Computed values

Formula & Symmetry & Case & Functional & Remark & Result \\
\hline
[Bi(CH$_{3}$N$_{5}$)(OH)$_{2}$(H$_{2}$O)$_{3}$]⁺ in aqueous solution & - & distorted octahedral, singlet, ligand bound by 1 ring N, protonated at ring N; ligand, in any protonation state: 5-aminotetrazolate & ωB97M-V/SMD//B3LYP-D4 with no outer waters & - & intrinsic atomic orbital charge on Bi 1.71 e; intrinsic atomic orbital charge on the 5-aminotetrazolate ligand 0.20 e; mean intrinsic atomic orbital charge per water ligand 0.07 e; mean intrinsic atomic orbital charge per hydroxide ligand -0.56 e; intrinsic atomic orbital charge on the most positive H 0.428 e \\
C on Si's site near the interface of nitrided SiO2 on the polar faces of 4H-SiC & - & 0.9 Å into the amorphous SiO2 from interface 2, the C face, (000-1), of 4H-SiC against nitrided SiO2, at a site bonded to 1 C + 3 O & TASK & one site in one model; shallow levels aren't counted; includes a wider rearrangement of the stack & stable charge across the gap of 4H-SiC 0.00 e \\
In vacancy near the In-terminated InAs(001)/HfO$_{2}$ interface & - & within the InAs layer, 0.2 Å from its lower (001) face (cation-terminated) adjoining HfO$_{2}$ at interface 2, first shell 2 As + 3 O & HSE06 & one site in one model; one charge is only metastable; includes a wider rearrangement of the stack; the defect moves or rebonds away from this site; not converged with the cell's size; this method missed its lab check & vertical level above valence band of InAs (charge -2 to -3) 0.89 eV; relaxation energy after the vertical transition (charge -2 to -3) 0.20 eV; vertical level above valence band of InAs (charge -3 to -2) 0.41 eV; relaxation energy after the vertical transition (charge -3 to -2) 0.28 eV; mass-weighted displacement ΔQ between the charge states (-2/-3) 6.0 amu^½ Å \\
wurtzite GaN & P63mc & Li on Ga's site next to Sn on Ga's site, in its lowest form at each charge & HSE06 & not checked against measurements & transition level above valence band (0/-1) 0.86 eV; pressure coefficient of the transition level's height above the valence band (0/-1) -7 meV/GPa; pressure coefficient of the transition level's depth below the conduction band (0/-1) 45 meV/GPa \\
MoO$_{2}$Br$_{2}$* → MoOBr$_{2}$* + O* on Mo(110) precovered with 10.7 CO/nm² & - & in-plane cell area 1.12 nm² & harmonic transition-state theory on optB88-vdW//rev-vdW-DF2 & the same calculation in rev-vdW-DF2 missed its lab check on clean surfaces' barriers; it may split as it lands; the saddle has no imaginary mode on a rigid slab; may be too fast, as any rise to the separated fragments isn't counted; further bonds break past the saddle & log10 of the forward rate constant in s⁻¹ (200 °C) 5.9; log10 of the forward rate constant in s⁻¹ (300 °C) 7.0; log10 of the forward rate constant in s⁻¹ (400 °C) 7.7 \\
SiO$_{2}$(101) (α-cristobalite, single SiOH: 4.9 nm⁻²) & - & C atom (in C7H9O2Si; bonded to 3 H and O) of the adsorbed product of the step O-SiPh(OMe)2* + H2O → O-SiPh(OH)(OMe)* + MeOH (earlier: SiPh(OMe)3 binds at O-H and loses OMe as MeOH), adsorbate coverage of 0.61 per nm² & r2SCAN ΔSCF on r2SCAN+rVV10 geometries & not checked against measurements; the product may have lower forms & core-level C 1s binding-energy shift (relative to C bonded to 3 H and O in gaseous SiPh(OMe)3) -0.14 eV \\
RhAl & Pm-3m & V migration by the vacancy mechanism, on Rh's site, paired with a vacancy of Rh, rich limits set by the pure elements or spontaneous vacancies, ignoring other compounds & r2SCAN & this method missed its lab check; an upper bound; diffusion in real samples may be far faster & activation energy of diffusion with equilibrium vacancies (Rh-rich) 5.33 eV; activation energy of diffusion with equilibrium vacancies (Al-rich) 3.55 eV \\
bare rutile GeO2(110) & - & etch step *OH + *OH → *O + H2O(g) (H2O forming from OH and a neighbouring OH; once the site has reacted with 2 HF), 1.07 nm² cell & rev-vdW-DF2//r2SCAN+rVV10 & not checked against measurements; a better way to the gas may need less; sensitive to the slab's thickness & desorption energy of the gaseous product 1.79 eV \\
amorphous Ga-Zn oxide (Ga:Zn = 5:1) & - & O atom (neighbours Ga at 1.84 Å (which has 4 O), Ga at 1.89 Å (4 O), Ga at 1.96 Å (4 O); 1.68 Å from the defect) at an O vacancy holding two H (charge 0; as two H on metals; the missing O was bonded to 3 Ga; nearest metals Ga at 1.7 Å, Ga at 1.9 Å, Ga at 2.0 Å, Ga at 3.2 Å and Zn at 3.2 Å) & HSE06 ΔSCF on r2SCAN geometries & not checked against measurements; a learned potential made the glass; includes a lasting rearrangement of the glass & core-level O 1s binding-energy shift (relative to its element's mean in the defect-free film) 1.08 eV \\
wurtzite AlN & P63mc & Mg on Al's site next to Y on Al's site, charge 0, spin 1/2, about Cs symmetry, nucleus: Al with 4 N at 1.87 to 1.90 Å, 4.52 Å from the atom with the most spin, mean of 2 alike & HSE06 & the isotropic part lacks core polarization & principal ²⁷Al hyperfine value (smallest in size) -0.12 MHz; principal ²⁷Al hyperfine value (middle in size) -0.14 MHz; principal ²⁷Al hyperfine value (largest in size) 3.86 MHz \\
amorphous InZnO_x (In/Zn = 2/1) & - & In atom (bonded to 5 O; 2.57 Å from the defect) at an O vacancy holding one H (charge +1; as H on metal; the missing O was bonded to 2 In and 1 Zn; nearest metals Zn at 1.8 Å, In at 2.1 Å, In at 2.6 Å, In at 3.7 Å and Zn at 3.8 Å) & HSE06 on r2SCAN geometries & such values missed their lab check, which had only other elements; a learned potential made the glass; includes a lasting rearrangement of the glass & quadrupole coupling C_Q of ¹¹⁵In 295 MHz \\
pre-reactive complex for the protonolysis reaction MoOCl$_{4}$ + CH$_{3}$SH → MoO(CH$_{3}$S)Cl$_{3}$ + HCl in the gas phase & - & multiplicity = 1 & PW6B95-D3(BJ)//ωB97X-D3(BJ) & not checked against measurements & enthalpy at 298 K relative to the separated reactants -53.1 kJ/mol \\
zinc-blende ZnS & F-43m & vanadium (V, which isn't a vacancy) on Zn's site, in its lowest form at each charge & HSE06 & not checked against measurements & change in formation energy at a hydrostatic volume change of -1.5% (charge 0) 35 meV; change in formation energy at a hydrostatic volume change of +1.5% (charge 0) -35 meV; change in formation energy at -2% biaxial strain in the (001) plane in the most favourable orientation (charge 0) 15 meV; change in formation energy at +2% biaxial strain in the (001) plane in the most favourable orientation (charge 0) -75 meV; change in formation energy at -1% strain under uniaxial stress along [110] in the most favourable orientation (charge 0) 0 meV; change in formation energy at +1% strain under uniaxial stress along [110] in the most favourable orientation (charge 0) -31 meV \\
the reaction CCHCH2CHCCHCO* → CCHCH2CHCCHC* + O* on Pt(111) & - & - & rev-vdW-DF2 & - & C-O distance in the transition state (breaking bond) 1.99 Å; magnitude of the transition state's imaginary frequency (rigid slab) 373 cm-1; net Bader charge on the adsorbate in the transition state -0.86 e; zero-point correction to the forward barrier -0.08 eV \\
HBr-covered Cu$_{2}$O(111) (9.7 HBr/nm², initially bare) & - & surface area of 1.24 nm² per cell & r2SCAN+rVV10 & a rebuilt layer, which a real surface needn't reach & mean Bader charge (added H bonded to 1 O) 0.63 e; mean H-O bond length (added H bonded to 1 O) 0.994 Å \\
interstitial H near the interface of Si3N4 on Si(111) & - & 4.1 Å into the Si from interface 2, bonded to 2 Si at charge +1, bonded to 1 Si at charge -1 & HISS & one site in one model; the same calculation in HSE06 missed its lab check & transition level above valence band of Si (+1/0) 1.10 eV \\